First-principles data

K2CdH4 (Pnma), (010) surface / r2SCAN / surface formation energy 0.26 J m⁻²
TaTi$_{5}$CuO$_{13}$(101) surface (Cm, #8) / r2SCAN (remark: may be polar) / surface formation energy 1.00 J m⁻²
AlMgGeN$_{3}$ (P2$_{1}$, #4) / HSEsol / average volume per atom 11.1 Å^3/atom
Al$_{5}$Mn$_{2}$Hf (I4/mmm, #139), elements: metals / r2SCAN / ΔE for the lowest-energy site swap of two unlike atoms 1.14 eV